Relaxed structures from a DFT study of CdTe (F-43m); in uniaxial strain normal to (111)

They can include metastable forms, forms that only their symmetry keeps from distorting, and reference structures, such as a clean host or a free molecule. Many lattices were held, and may come from another functional.

The crystal (CdTe), relaxed in r2SCAN with its uniaxial tensile strain held at 1.2% and no other strain:
{"group": "R3m", "cell": {"a": 4.634, "c": 11.487}, "sites": [["Cd", "3a", 0, 0, 0.0008], ["Te", "3a", 0, 0, 0.2492]]}

The crystal (CdTe), relaxed in r2SCAN with its uniaxial tensile strain held at 3% and no other strain:
{"group": "R3m", "cell": {"a": 4.634, "c": 11.692}, "sites": [["Cd", "3a", 0, 0, 0.0017], ["Te", "3a", 0, 0, 0.2483]]}

The crystal (CdTe), relaxed in r2SCAN with its uniaxial tensile strain held at 6% and no other strain:
{"group": "R3m", "cell": {"a": 4.634, "c": 12.032}, "sites": [["Cd", "3a", 0, 0, 0.0029], ["Te", "3a", 0, 0, 0.2471]]}

The crystal (CdTe), relaxed in r2SCAN with its uniaxial tensile strain held at 9% and no other strain:
{"group": "R3m", "cell": {"a": 4.634, "c": 12.373}, "sites": [["Cd", "3a", 0, 0, 0.0034], ["Te", "3a", 0, 0, 0.2466]]}

The crystal (CdTe), relaxed in r2SCAN with its uniaxial tensile strain held at 12% and no other strain:
{"group": "R3m", "cell": {"a": 4.634, "c": 12.713}, "sites": [["Cd", "3a", 0, 0, 0.0027], ["Te", "3a", 0, 0, 0.2473]]}

The crystal (CdTe), relaxed in r2SCAN with its uniaxial tensile strain held at 15% and no other strain:
{"group": "R3m", "cell": {"a": 4.634, "c": 13.054}, "sites": [["Cd", "3a", 0, 0, 0.9997], ["Te", "3a", 0, 0, 0.2503]]}

The crystal (CdTe), relaxed in r2SCAN with its uniaxial tensile strain held at 18% and no other strain:
{"group": "R3m", "cell": {"a": 4.634, "c": 13.394}, "sites": [["Cd", "3a", 0, 0, 0.9952], ["Te", "3a", 0, 0, 0.2548]]}

The crystal (CdTe), relaxed in r2SCAN with its uniaxial tensile strain held at 13.5% and no other strain:
{"group": "R3m", "cell": {"a": 4.634, "c": 12.884}, "sites": [["Cd", "3a", 0, 0, 0.0013], ["Te", "3a", 0, 0, 0.2487]]}

The crystal (CdTe), relaxed in PBEsol with its uniaxial tensile strain held at 1.2% and no other strain:
{"group": "R3m", "cell": {"a": 4.588, "c": 11.374}, "sites": [["Cd", "3a", 0, 0, 0.9992], ["Te", "3a", 0, 0, 0.7508]]}

The crystal (CdTe), relaxed in PBEsol with its uniaxial tensile strain held at 3% and no other strain:
{"group": "R3m", "cell": {"a": 4.588, "c": 11.576}, "sites": [["Cd", "3a", 0, 0, 0.9982], ["Te", "3a", 0, 0, 0.7518]]}

The crystal (CdTe), relaxed in PBEsol with its uniaxial tensile strain held at 6% and no other strain:
{"group": "R3m", "cell": {"a": 4.588, "c": 11.913}, "sites": [["Cd", "3a", 0, 0, 0.997], ["Te", "3a", 0, 0, 0.753]]}

The crystal (CdTe), relaxed in PBEsol with its uniaxial tensile strain held at 9% and no other strain:
{"group": "R3m", "cell": {"a": 4.588, "c": 12.251}, "sites": [["Cd", "3a", 0, 0, 0.9964], ["Te", "3a", 0, 0, 0.7536]]}

The crystal (CdTe), relaxed in PBEsol with its uniaxial tensile strain held at 12% and no other strain:
{"group": "R3m", "cell": {"a": 4.588, "c": 12.588}, "sites": [["Cd", "3a", 0, 0, 0.9969], ["Te", "3a", 0, 0, 0.7531]]}

The crystal (CdTe), relaxed in PBEsol with its uniaxial tensile strain held at 18% and no other strain:
{"group": "R3m", "cell": {"a": 4.588, "c": 13.262}, "sites": [["Cd", "3a", 0, 0, 0.0026], ["Te", "3a", 0, 0, 0.7474]]}

The crystal (CdTe), relaxed in PBEsol with its uniaxial tensile strain held at 16.5% and no other strain:
{"group": "R3m", "cell": {"a": 4.588, "c": 13.094}, "sites": [["Cd", "3a", 0, 0, 0.0007], ["Te", "3a", 0, 0, 0.7493]]}

The crystal (CdTe), relaxed in PBEsol with its uniaxial tensile strain held at 15.75% and no other strain:
{"group": "R3m", "cell": {"a": 4.588, "c": 13.009}, "sites": [["Cd", "3a", 0, 0, 0.9997], ["Te", "3a", 0, 0, 0.7503]]}

The crystal (CdTe), relaxed in PBEsol with its uniaxial tensile strain held at 15% and no other strain:
{"group": "R3m", "cell": {"a": 4.588, "c": 12.925}, "sites": [["Cd", "3a", 0, 0, 0.999], ["Te", "3a", 0, 0, 0.751]]}

The crystal (CdTe), relaxed in PBEsol with its uniaxial tensile strain held at 14.17% and no other strain:
{"group": "R3m", "cell": {"a": 4.588, "c": 12.832}, "sites": [["Cd", "3a", 0, 0, 0.9982], ["Te", "3a", 0, 0, 0.7518]]}

The crystal (CdTe), relaxed in RPBE with its uniaxial tensile strain held at 1.2% and no other strain:
{"group": "R3m", "cell": {"a": 4.749, "c": 11.773}, "sites": [["Cd", "3a", 0, 0, 0.9994], ["Te", "3a", 0, 0, 0.7506]]}

The crystal (CdTe), relaxed in RPBE with its uniaxial tensile strain held at 3% and no other strain:
{"group": "R3m", "cell": {"a": 4.749, "c": 11.983}, "sites": [["Cd", "3a", 0, 0, 0.9986], ["Te", "3a", 0, 0, 0.7514]]}

The crystal (CdTe), relaxed in RPBE with its uniaxial tensile strain held at 6% and no other strain:
{"group": "R3m", "cell": {"a": 4.749, "c": 12.332}, "sites": [["Cd", "3a", 0, 0, 0.9979], ["Te", "3a", 0, 0, 0.7521]]}

The crystal (CdTe), relaxed in RPBE with its uniaxial tensile strain held at 9% and no other strain:
{"group": "R3m", "cell": {"a": 4.749, "c": 12.681}, "sites": [["Cd", "3a", 0, 0, 0.9984], ["Te", "3a", 0, 0, 0.7516]]}

The crystal (CdTe), relaxed in RPBE with its uniaxial tensile strain held at 12% and no other strain:
{"group": "R3m", "cell": {"a": 4.749, "c": 13.03}, "sites": [["Cd", "3a", 0, 0, 0.0005], ["Te", "3a", 0, 0, 0.7495]]}

The crystal (CdTe), relaxed in RPBE with its uniaxial tensile strain held at 10.5% and no other strain:
{"group": "R3m", "cell": {"a": 4.749, "c": 12.855}, "sites": [["Cd", "3a", 0, 0, 0.9992], ["Te", "3a", 0, 0, 0.7508]]}

The crystal (CdTe), relaxed in RPBE with its uniaxial tensile strain held at 15% and no other strain:
{"group": "R3m", "cell": {"a": 4.749, "c": 13.379}, "sites": [["Cd", "3a", 0, 0, 0.0047], ["Te", "3a", 0, 0, 0.7453]]}

The crystal (CdTe), relaxed in RPBE with its uniaxial tensile strain held at 13.5% and no other strain:
{"group": "R3m", "cell": {"a": 4.749, "c": 13.204}, "sites": [["Cd", "3a", 0, 0, 0.0025], ["Te", "3a", 0, 0, 0.7475]]}

The crystal (CdTe), relaxed in RPBE with its uniaxial tensile strain held at 12.75% and no other strain:
{"group": "R3m", "cell": {"a": 4.749, "c": 13.117}, "sites": [["Cd", "3a", 0, 0, 0.0015], ["Te", "3a", 0, 0, 0.7485]]}

The crystal (CdTe), relaxed in RPBE with its uniaxial tensile strain held at 11.42% and no other strain:
{"group": "R3m", "cell": {"a": 4.749, "c": 12.962}, "sites": [["Cd", "3a", 0, 0, 0.0001], ["Te", "3a", 0, 0, 0.7499]]}
